{"formula": "aqueous [CoF(OH)(H2O)4]", "case": "octahedral, quartet", "xc": "B3LYP-D4/C-PCM with 12 explicit outer waters", "mean Co–F bond distance [angstrom]": 2.096, "average cobalt–hydroxide bond distance [angstrom]": 2.050, "average Co–OH₂ bond length [angstrom]": 2.166, "hydrogen-bond number N_HB (donor: solute, acceptor: outer waters)": 8, "number of hydrogen bonds accepted from outer-sphere water molecules": 6}
{"formula": "AlN (aluminium nitride)", "sg": "P6_3mc, No. 186", "case": "IDB* inversion domain boundary on (11-20), with a periodicity of 30 Å", "xc": "r²SCAN", "remark": "not checked against measurements", "calculated energy gap E_g of the pristine crystal (no fault) [eV]": 4.906}
{"formula": "P–Ba pair (neutral atoms, isolated)", "case": "lowest electronic state found, unrestricted calculation", "xc": "scalar-relativistic r2SCAN", "number of excess majority-spin electrons at a distance of 0.8 Å": 3, "number of excess majority-spin electrons at a distance of 0.9 Å": 3, "number of excess majority-spin electrons at a distance of 1 Å": 3, "number of excess majority-spin electrons at a distance of 1.1 Å": 1, "number of excess majority-spin electrons at a distance of 1.2 Å": 1, "number of excess majority-spin electrons at a distance of 1.3 Å": 1}
{"formula": "InGaZnO4 (indium gallium zinc oxide)", "sg": "P2/m, No. 10", "case": "Ir(Ga), ordered cation arrangement, most stable geometry at each charge q", "xc": "HSE", "remark": "the supercell may bias an open shell's anisotropy; not checked against measurements", "dΔE_f/dε for (001) in-plane biaxial strain (positive in tension), q = +1, ε_F = 0 at the VBM [meV/%]": -5, "strain derivative of the defect formation energy under uniaxial tension along [100], charge state +1, Fermi level at the VBM [meV/%]": 28}
{"formula": "α-cristobalite SiO2(101) surface with 4.9 single silanol groups per nm²", "case": "Mo atom (in Cl3H2MoO2; bonded to 2 O and 3 Cl, and to O of the surface) of the adsorbed product of the step O-MoOCl3* + H2O → O-MoCl3(OH)2* (earlier: MoOCl4 binds at O-H and loses Cl as HCl), at a coverage of 0.61/nm²", "xc": "r2SCAN on r2SCAN+rVV10 geometries", "remark": "the product may have lower forms; less sure, as electrons probably drifted into a level that the hole pulls down", "net Bader charge of the core-ionized molybdenum atom, core-hole charge included [e]": 2.23, "adsorbate's uptake of Bader electrons in response to core ionisation (overstates the charge transfer)": 0.43}
{"formula": "RuSi (ruthenium monosilicide)", "sg": "Pm-3m, No. 221", "case": "self-supporting film (orientation (100), thickness 1.02 nm), 7-atomic-layer slab, Si termination on both surfaces, 300 K, current ∥ [010]", "xc": "PBEsol on rescaled r2SCAN geometries", "remark": "not checked against measurements; functionals differ widely on its moments", "Sharvin conductance per unit width with E_F shifted by -0.2 eV [G₀/nm]": 9.54, "Sharvin conductance per unit width with E_F shifted by -0.1 eV [G₀/nm]": 11.2, "Sharvin conductance per unit width with E_F shifted by +0.1 eV [G₀/nm]": 11.1, "Sharvin conductance per unit width with E_F shifted by +0.2 eV [G₀/nm]": 10.6}
{"formula": "amorphous HfO2 with 6.7×10¹⁴ OH/cm²", "case": "reaction [C4H9S]* + Hf(NEtMe)4 → NEtMe* + [C4H9S]Hf(NEtMe)3 (Hf(NEtMe)4 = tetrakis(ethylmethylamido)hafnium) at a full inhibitor layer of butanethiol (bound by BuSH + OH* → C4H9S* + H2O; 3.3 per nm²), 1.19 nm² supercell", "xc": "rev-vdW-DF2//r2SCAN+rVV10", "remark": "not checked against measurements; from a constrained structure, not a true saddle; one patch of a glass that a learned potential made", "transition-state energy referenced to the reactants at infinite separation [eV]": 0.45, "surface reaction barrier starting from the adsorbed state [eV]": 1.23}
{"formula": "tetragonal hafnium(II) hydride", "case": "after r2SCAN structural relaxation", "xc": "LAK + Boltzmann transport with a constant mean free path", "remark": "the same calculation in r2SCAN missed its lab check", "low-field Hall coefficient R_0 for H ∥ a at T = 295 K [×10⁻¹⁰ m³/C]": -1.85, "ordinary Hall coefficient R_0 in the low-field limit (T = 295 K, H ∥ c, negative for electrons) [×10⁻¹⁰ m³/C]": -8.23, "ordinary Hall effect (OHE) coefficient averaged over orientations at 295 K (weak field, negative for electrons) [×10⁻¹⁰ m³/C]": -3.98}